Crystal & Symmetry & Case & Method & Remark & Result \\
\hline
gas-phase dissociative ionization e⁻ + Htfac → CH3C(O)CHCCF3⁺ (as loosely held pieces) + OH + 2 e⁻ & - & parent molecule: trifluoroacetylacetone (enol) & ωB97M-V//ωB97X-D3(BJ) & - & Eth (thermochemical, 0 K) 12.68 eV \\
Langmuir–Hinshelwood step Al(CH3)3Cl* + MoO2Cl* → Al(CH3)2Cl* + MoO2(CH3)Cl* on Mo(321) & - & - & harmonic transition-state theory on RPBE//rev-vdW-DF2 & close to its periodic image, so may depend on the cell's size; the barrier may be far too high, as the path may not begin at the reactant's lowest pose; only an estimate, as no saddle converged & 200 °C forward rate constant per site at unit coverages, log10(k/s⁻¹) 9.2; 300 °C forward rate constant per site at unit coverages, log10(k/s⁻¹) 9.8; 400 °C forward rate constant per site at unit coverages, log10(k/s⁻¹) 10.3; log₁₀(k_−1/s⁻¹), reverse step, per site with θ = 1 for each reacting adsorbate, T = 300 °C 4.8 \\
CaPdAl & Pbcm, orthorhombic & r2SCAN structure, axes c < a < b & PBEsol & - & average Fermi velocity 5.70 ×10⁵ m/s \\
diamond-cubic Ge & Fd-3m & N on Ge's site next to Sn on Ge's site, at the measured lattice, charge -1, atom: Ge with 1 N at 1.91 Å and 3 Ge at 2.44 to 2.55 Å, 1.9 Å from the defect & PBEsol ΔSCF on r2SCAN geometries & such values missed their lab check; one k-point can split like atoms by about 0.3 eV & Ge 2p core-electron binding energy shift (ΔCEBE) relative to the pristine lattice 0.14 eV \\
SiMe3(NMe2) adsorbed on β-Si3N4(0001) with 6.0 F and 6.0 NH per nm² & - & coverage 0.67 per nm², intact & rev-vdW-DF2//r2SCAN+rVV10 & not checked against measurements & adsorption energy, negative when adsorption is favourable -0.44 eV \\
bare NiAl(110) & - & N atom (bonded to 2 C and Ti; one of 2 alike) of intact adsorbed Ti(NMe2)4, coverage 1.08 per nm² & r2SCAN ΔSCF on r2SCAN+rVV10 geometries & not checked against measurements & initial-state part of the N 1s shift (relative to N bonded to 2 C and Ti in gaseous Ti(NMe2)4, after adding the adsorbate-free surface's work function) 2.09 eV \\
layered hexagonal (held flat) GaN with Lu on 16.7% of the cation sites & - & stress-free, one quasi-random Ga40Lu8N48 cell & HSE06 on r2SCAN+rVV10 geometries & not checked against measurements & valence band edge relative to the wurtzite VBM, with levels aligned at the anions 0.76 eV; conduction band minimum relative to that of the wurtzite phase, anion-aligned -0.09 eV \\
monoclinic HfO2 & - & H-C pair (H_i–C_O), in its lowest form at each charge & DD-r2SCAN & not checked against measurements & relaxation volume ΔV_rel of the +1 charge state, Fermi energy at the valence band edge 1.9 Å3; relaxation volume for q = +1, EF at the CBM 3.1 Å3; sensitivity of the defect formation energy to biaxial tensile strain in the (001) plane, charge state +1, electron chemical potential at the VBM -113 meV/%; strain sensitivity of the charged-state formation energy at the VBM, q = +1, uniaxial tensile stress along [100], signed per unit tensile strain -4 meV/% \\
the gas-phase dissociative ionization e⁻ + AlH(OMe)2 → AlH(OMe)⁺ + OCH3 + 2 e⁻ & - & - & ωB97M-V//ωB97X-D3(BJ) & not checked against measurements & Eth (thermochemical, 0 K) 11.65 eV \\
aqueous-phase scission of the molybdenum–oxygen bond in MoO2(OH)-OMoO2OH (a molecular model for MoO3) by NH3 & - & 3 further explicit waters, etchant at 1 mol/L, a path on which the metal first binds the new group & B3LYP-D4/C-PCM & this method missed its lab check; the metal has fewer neighbors than in many solids, so may react far more easily than its film; the metal may hold too few waters; ωB97M-V's barriers on metals are below measured ones; forms with a further bridge, which can be much lower, were left out & Gibbs energy change at 25 °C on going from the structure at the foot of the ωB97M-V barrier to the one at its top 83.3 kJ mol⁻¹ \\
Si–N bond cleavage by H2O, aided by H2PO4⁻(aq), in the Si(NHSiH3)2F-NHSiH3 cluster model of silicon nitride & - & 3 further explicit waters, etchant at 1 mol/L, an alternative to the lowest path found, associative path & ωB97M-V/SMD//B3LYP-D4 & this method missed its lab check; ωB97M-V's Si-N barriers are far below those from measured etch rates & activation free energy at 25 °C (largest rise from the reactants or any earlier minimum) 52.0 kJ mol⁻¹ \\
a-Ga-Zn-O (cation ratio Ga:Zn = 1:1) & - & Ga atom (bonded to 4 O; 3.86 Å from the defect) at an O vacancy holding two H (charge +2; as one H on metal and a hydroxyl; the missing O was bonded to 2 Ga and 1 Zn; nearest metals Ga at 1.7 Å, Ga at 2.1 Å, Zn at 2.2 Å, Zn at 3.3 Å and Zn at 3.5 Å) & HSE06 on r2SCAN geometries & such values missed their lab check; a learned potential made the glass; the sign means little, as η is near 1 & ⁷¹Ga C_Q -14.6 MHz \\